Computed values

## Rb₅AsS₄F₂ (#38)
r2SCAN+rVV10 results
energy above hull: 79 meV/atom
cohesive energy: 3.38 eV/atom
density: 3.00 g/cm³